elementary step SiCl$_4$* → SiCl$_3$* + Cl* on TaSi$_2$(10$\bar{1}$2) (Si termination) with CH$_3$O pre-adsorbed at 6.5 per nm², cell cross-section 1.53 nm^2
functional: rev-vdW-DF2
remark: this method missed its lab check on clean surfaces' barriers; the barrier may be too high, as the path starts above the reactants' lowest state; the surface itself rearranges; the layer rearranges into a higher form than its reference, and a lower one may exist; the barrier may be too low, as DFT didn't follow the whole path
barrier height from the adsorbed reactant to the transition state: 1.32 eV
apparent activation barrier, referenced to the gas-phase reactant: 1.01 eV

reaction Al(C2H5)* → Al* + C2H5* on Al/Cu-terminated η2-CuAl(001) (axes b < c < a)
functional: r2SCAN+rVV10//rev-vdW-DF2
remark: the same calculation in rev-vdW-DF2 missed its lab check
barrier height from the adsorbed reactant to the transition state: 0.36 eV

the reaction Rh(acac)3* → Rh(CH3C(O)CHC(CH2)O)(acac)2* + H* on Rh(211) precovered with 5.6 O per nm², 1.78 nm² cell, acac: acetylacetonate
functional: RPBE//rev-vdW-DF2
remark: the reactant is unbound in this method, so this means little
barrier height from the adsorbed reactant to the transition state: 0.84 eV

Al–CH$_3$CH(CH$_2$)CH$_3$ bond scission in Al(CH$_3$CH(CH$_2$)CH$_3$)3* giving Al(CH$_3$CH(CH$_2$)CH$_3$)2* + CH$_3$CH(CH$_2$)CH$_3$* on Al-terminated Ni$_2$Al$_3$(10$\bar{1}$1)
functional: RPBE//rev-vdW-DF2
remark: the reactant is unbound in this method, so this means little
barrier height from the adsorbed reactant to the transition state: 0.01 eV